First-principles data

According to LDA on r²SCAN+rVV10 geometries, a free-standing (110) film of 8 cation layers cut from monoclinic (P21/c) Hf0.5Zr0.5O2 (Hf and Zr in alternate planes, in-plane lattice relaxed, with areas as cut, bare) (remark: not checked against measurements) has a surface energy per unit area (mean of both faces) of 1.62 J m⁻², an excess energy over the monoclinic bulk crystal (space group P21/c) of 482.1 meV per cation, a bulk energy difference ΔE, parent phase minus monoclinic (P21/c) phase of 0.3 meV per cation and a magnitude of the vacuum-level offset between the two faces of 0.00 eV.